Formula & Symmetry & System & Functional & Remark & Result \\
\hline
gaseous ZrF3(NMe2) & - & name: (dimethylamido)trifluorozirconium & ωB97M-V//ωB97X-D3(BJ) & not checked against measurements & vertical IE 9.12 eV; adiabatic ionisation potential (AIP) 8.45 eV; adiabatic EA 0.23 eV; vertical detachment energy (VDE) of the anion 1.47 eV \\
gaseous GeMe3(NH2)⁺ & - & doublet, cation of: aminotrimethylgermane & ωB97X-D3(BJ) & - & ∠(C–Ge–N)_max 102 ° \\
3-atom titanium nucleus on the clean TiN(100) surface & - & most stable flat-lying geometry & r2SCAN+rVV10 & its magnetic state differs between methods & minimum Ti–Ti distance within the cluster 2.54 Å; d$_{min}$ to surface N 1.94 Å; Q$_{Bader}$ of the cluster 1.11 e; sum of the Hirshfeld spin moments of the cluster atoms 3.3 μB; E$_{adh}$, frozen free-cluster reference (positive = bound) 7.67 eV \\
bare Mo(110) surface & - & reaction pyrrole → C4H4N* + H* (by C-H scission), cell footprint 1.12 nm², gas pressure set to 10 Pa & transition-state theory on optB88-vdW//r2SCAN+rVV10 & r2SCAN+rVV10 missed its lab check on sticking probabilities & E$_{a}$(from adsorbed state, 250 °C) in the Arrhenius rate law 0.76 eV; log10 of the first-order rate constant for reaction of the adsorbed species, in s⁻¹, at 250 °C 6.3; log10 k$_{r}$ (reverse reaction, k$_{r}$ in s⁻¹) at 250 °C 3.5; log10 of the reaction probability per surface collision at 250 °C 0.0 \\
wurtzite-structure Ga$_{0.75}$Sc$_{0.25}$N with 16.7% of its cation sites occupied by In & - & zero stress, one Ga$_{28}$Sc$_{12}$In$_{8}$N$_{48}$ special quasirandom structure (SQS) & r2SCAN+rVV10 & - & CN_eff(N) 3.8; mean bond length at N sites 2.007 Å \\
clean amorphous InGaZnO$_{4}$ surface & - & surface Ga atom (bonded to 3 O, and to N of the adsorbate; 1.9 Å below the adsorbate-free surface's top heavy atom) beside intact adsorbed Ta(NMe2)5, surface coverage 0.86 nm⁻² & PBEsol ΔSCF on r2SCAN+rVV10 geometries & its lab check passed, but had no case like this; one small patch, and a learned potential made the glass; partly dissociated, with a bond stretched by over 18%; at best metastable, as a reacted form is lower; a bond of the surface opens & Ga 2p3/2 CLS relative to the substrate component -0.18 eV \\
TaCl$_{5}$* + SiCl$_{3}$* → TaCl$_{4}$* + SiCl$_{4}$* step on the (10-12) surface of TaSi$_{2}$ with Si termination & - & - & RPBE//rev-vdW-DF2 & this method puts whole depositions too far uphill & reaction energy with each species adsorbed separately 0.14 eV \\
Be + K system (two neutral atoms in free space) & - & lowest-energy state found, with respect to the isolated atoms & scalar-relativistic r2SCAN & not checked against measurements & potential energy of interaction with the atoms 0.7 Å apart 102.2 eV; potential energy of interaction with the atoms 0.8 Å apart 68.81 eV; potential energy of interaction with the atoms 0.9 Å apart 45.72 eV; potential energy of interaction with the atoms 1 Å apart 30.45 eV; potential energy of interaction with the atoms 1.1 Å apart 20.59 eV; potential energy of interaction with the atoms 1.2 Å apart 14.19 eV \\
clean (110) surface of NiAl & - & O atom (bonded to N, and to Al of the surface) of intact adsorbed Co(CO)3(NO), surface coverage 1.08 nm⁻² & RPBE ΔSCF on r2SCAN+rVV10 geometries & its lab check passed, but had no case like this & O 1s binding energy (referenced to the Fermi level, calibrated to one measured line) 530.37 eV \\
a-Al$_{2}$O$_{3}$ slab with 7.2 surface OH per nm² & - & H2 adsorbed on a full inhibitor layer of benzotriazole (bound by benzotriazole + OH* → C6H4N3* + H2O; 3.6 per nm²), cell footprint 1.11 nm², gas pressure set to 10 Pa & transition-state theory on r2SCAN+rVV10 & this method missed its lab check on layers' densities and losses; includes a surface proton's move; one patch of a glass that a learned potential made; the slab has a lower form & log10(equilibrium coverage) of the molecularly adsorbed species at 250 °C, as a fraction of sites and with reactions neglected -8.0 \\
second intermediate state on the reaction path for In–As bond rupture by HF in water-solvated InCl$_{2}$(H$_{2}$O)-AsH$_{2}$ (cluster model for InAs) & - & 3 further explicit waters, etchant at 1 mol/L, a path on which the metal first binds the new group; at this point: with the bond whole and a new group other than water on the metal & ωB97M-V/SMD//B3LYP-D4 & - & In-As Wiberg bond order (bond to the leaving group) 0.52; net atomic charge of the indium centre from intrinsic atomic orbitals 1.23 e; net atomic charge of the leaving As from IAO population analysis 0.30 e; In-F Wiberg bond order (new bond) 0.37 \\
non-crystalline In–Ga–Zn oxide with [In]:[Ga]:[Zn] = 1:3:2 & - & Ga atom (bonded to 5 O; 3.98 Å from the defect) at interstitial H (charge -1; as H on metal; nearest metals Zn at 1.8 Å, In at 1.8 Å, Ga at 2.6 Å, Zn at 2.9 Å and Zn at 3.0 Å) & r²SCAN & not checked against measurements; a learned potential made the glass; usually not the lowest form at this charge; without the cell's charged background, about 0.2 eV higher per unit of positive charge; with the core hole its sign may differ & initial-state gallium 1s core-electron binding energy minus its mean value in the film without defects 0.01 eV; initial-state chemical shift of the Ga 1s XPS binding energy from the same atom's defect-free value -0.20 eV \\
gas-phase ion-pair formation e⁻ + nPrCOOH → CH3CH2CHC(O)OH⁺ (rearranged) + H⁻ + e⁻ & - & parent molecule: butyric acid & r2SCAN-D4//ωB97X-D3(BJ) & not checked against measurements & thermodynamic threshold energy at 0 K 9.76 eV \\
Ga$_{4}$Cr & Im-3m & cell and coordinates from the r²SCAN meta-GGA & r2SCAN + SOC + Boltzmann transport with a constant relaxation time & the same calculation in r2SCAN missed its lab check on Hall coefficients for a constant mean free path; the mean Hall coefficient's sign depends on the scattering that is assumed; may not be converged & ordinary Hall coefficient R$_{0}$ in the weak-field limit at 295 K (negative for electron-like carriers) -6.40 ×10⁻¹⁰ m³/C \\
gaseous GeMe2(OAc) & - & name: (acetato)dimethylgermanium & ωB97M-V//ωB97X-D3(BJ) & not checked against measurements & adiabatic EA 1.95 eV \\
interstitial H in amorphous In-Ga-Zn oxide (In:Ga:Zn = 1:2:1) & - & 171-atom sample no. 3, Fermi level at the conduction band minimum, against ½H2 & HISS & a learned potential made the glass; not checked against measurements; includes a lasting rearrangement of the glass & defect formation energy at the lowest-energy site (q = -1, OH beside two trapped electrons) 0.26 eV \\
α-quartz SiO2(0001) with 9.7 geminal silanols per nm² & - & etch step (*O)2SiF2 + FNO(g) → (*O)SiF3 + *ONO (FNO breaking the Si-O back bond), 1.44 nm² cell & RPBE//r2SCAN+rVV10 & not checked against measurements & E$_{ads}$ = E(surface + reactant) − E(surface) − E(reactant) -0.04 eV; reaction energy from separated reactants to product 1.26 eV; net energy change from non-interacting reactants to product at the preferred site among those tested 1.27 eV \\
a vacancy of W in free-standing monolayer 2H-WS2 & - & - & rev-vdW-DF2 & depends on the cell's size; not checked against measurements & defect formation energy in the neutral charge state, with the W chemical potential set by bcc W 6.47 eV; formation energy of the neutral defect under W-rich conditions 6.47 eV; formation energy of the neutral defect under S-rich conditions 3.98 eV \\
W_4 cluster on monolayer MoTe$_{2}$ & - & lowest in energy among the heaped or upright isomers & r2SCAN+rVV10 & - & minimum W–W distance within the cluster 2.28 Å; d$_{min}$ to surface Te 2.60 Å; Q$_{Bader}$ of the cluster 0.77 e; sum of the Hirshfeld spin moments of the cluster atoms 0.0 μB; E$_{adh}$, frozen free-cluster reference (positive = bound) 4.84 eV \\
zinc blende AlAs & - & Li-on-Al substitution, 1×10²⁰ cm⁻³ of defects in the -2 charge state, neglecting phonon-carrier scattering & r2SCAN + T-matrix and Boltzmann transport & this method missed its lab check on dopants that give free carriers; the defect's scattering is probably a little low; the change in the bonds probably reaches beyond the atoms calculated & LTC at 300 K with a 20 nm boundary MFP 6.75 W/(m K); LTC at 300 K with a 100 nm boundary MFP 13.9 W/(m K); LTC at 300 K with a 1000 nm boundary MFP 25.6 W/(m K) \\
Pt cluster with 3 atoms on Al(111) & - & lowest-energy structure found, unreacted with the surface & RPBE & the same calculation in r2SCAN+rVV10 missed its lab check & energy released per atom when isolated adatoms aggregate into the cluster (positive if exothermic) 0.08 eV; adatom detachment energy (one atom, final state an isolated adatom) 0.22 eV; energy per atom relative to the bulk metal -0.88 eV; binding energy per atom relative to free atoms (positive = bound) 5.71 eV \\
gaseous Y(SH)2 & - & name: bis(sulfanyl)yttrium & ωB97M-V without VV10//ωB97X-D3(BJ) & not checked against measurements & mean static electronic polarisability 19.7 Å^3 \\
HCOO(a) → HCO(a) + O(a) on the Ni(111) facet & - & - & rev-vdW-DF2 & not checked against measurements & reaction energy with each species adsorbed separately 0.29 eV \\
electron-impact cracking of SeCl(NCO) gas to SeCl⁺ + NCO + 2e⁻ & - & - & r2SCAN-D4//ωB97X-D3(BJ) & not checked against measurements & thermodynamic threshold energy at 0 K 11.64 eV \\
amorphous Si$_{3}$N$_{4}$ terminated with 4.3 F atoms and 4.3 NH groups per nm² & - & etch step (*N)SiF3 + COF2(g) → *N(COF) + SiF4(g) (COF2 breaking the last Si-N back bond; once the site has reacted with 2 HF), Si center with bond distances of 1.57, 1.58 and 1.58 Å to F and 1.67 Å to N before reaction, 1.67 Å bond cleaved, 1.16 nm² simulation cell & transition-state theory on RPBE//r2SCAN+rVV10 & r2SCAN+rVV10 missed its lab check on barriers; its edge-sharing tetrahedra may be unusually reactive; one patch of a glass that a learned potential made; one site of one small amorphous model; the surface is metastable, as it has a lower form & log10(r/s⁻¹) for barrier crossing per vacant site from the gas at 1 Torr and 25 °C -43.4; log10(r/s⁻¹) for barrier crossing per vacant site from the gas at 1 Torr and 250 °C -24.8; log10(r/s⁻¹) for barrier crossing per vacant site from the gas at 1 Torr and 600 °C -14.7 \\
Li + Be system (two neutral atoms in free space) & - & lowest-energy electronic state found & scalar-relativistic r2SCAN & - & energy spacing of the two most stable electronic configurations identified at an interatomic distance of 1.1 Å 0.46 eV; energy spacing of the two most stable electronic configurations identified at an interatomic distance of 1.2 Å 0.11 eV; energy spacing of the two most stable electronic configurations identified at an interatomic distance of 1.3 Å 0.25 eV; energy spacing of the two most stable electronic configurations identified at an interatomic distance of 1.4 Å 0.58 eV; energy spacing of the two most stable electronic configurations identified at an interatomic distance of 1.5 Å 0.87 eV; energy spacing of the two most stable electronic configurations identified at an interatomic distance of 1.6 Å 0.63 eV \\
TaAl3 & I4/mmm & (110) surface, D022 structure, 16.3 Å slab, relaxed in the 1×1 cell, cut between atomic planes 1.36 Å apart, with Al outermost on one side and Ta and Al on the other, on the side cut with Al outermost, for the outermost Al atom & r²SCAN & - & outward relaxation relative to the bulk-terminated position -0.11 Å; displacement parallel to the surface from the ideal bulk site 0.00 Å; Bader charge -0.02 e; nearest-neighbour Al-Al distance 2.618 Å \\
substitutional F at the O site in amorphous Ga$_{2}$O$_{3}$ & - & fluorine incorporated as fluoride, bridging two gallium atoms at 1.88 and 1.96 Å, defect charge +1 & r²SCAN & a learned potential made the glass & highest harmonic wavenumber of the defect with the host atoms frozen 495 cm⁻¹; Bader charge q$_{Bader}$ of that F -0.78 e \\
hydroxylated monoclinic ZrO2(-111), with 4.5 bridging OH per nm² & - & etch step HBr(g) → Br (on 1 Zr) + H (on 1 O) (HBr splitting its H-Br bond, starting over Zr and O), 1.33 nm² cell & r2SCAN+rVV10 & - & pre-reaction highest occupied energy level of the slab with respect to vacuum -6.52 eV; slab LUMO energy vs. vacuum before the reaction step -2.10 eV; outward supercell dipole with surface-bound products minus that of the starting surface -0.41 e Å \\
post-reaction complex in the gas-phase reaction of MoCl$_{5}$ with SiH(OSiH$_{3}$)$_{3}$ to give MoHCl$_{4}$ and SiCl(OSiH$_{3}$)$_{3}$ & - & doublet; second reactant: a molecular model of a hydride; surface modeled: silica & ωB97X-D3(BJ) & - & ΔS with respect to the free reactants at 298 K and 1 bar -200.7 J/(mol K); Mo···O separation in the additional bonding contact between the reactants 2.42 Å; Mo-O MBO (additional reactant–reactant bond) 0.19; Hirshfeld group charge Q of the atoms originating from the first reactant -0.04 e; summed atomic spin populations Σρ_spin of the reactant 1 fragment 1.01 \\
isolated slab with 4 metal-atom layers built from bulk P42/nmc Hf$_{0.5}$Zr$_{0.5}$O$_{2}$ in the (110) orientation & - & indices defined for lattice constants 3.6, 3.6, 5.2 Å, hafnium and zirconium occupying alternate planes, double-sided adsorption with 2 H$_{2}$O per side in a 26 Å² cell & r2SCAN+rVV10 & this method missed its lab check & specific surface energy (mean of both faces, relative to the crystal and free H2O at 0 K) -0.2 J/m2 \\
amorphous ZrO$_{2}$ film on amorphous Al$_{2}$O$_{3}$ & - & O atom (bonded to 1 H at 0.98 Å and 2 Al at 1.77 to 1.92 Å; bonded to the added H; 2.6 Å into the amorphous Al2O3 from the interface) at interstitial H (charge +1; 1.6 Å into the amorphous Al2O3 from the interface) in a stack & HSE & one small model of the interface & ground-state IAO charge of O -0.77 e \\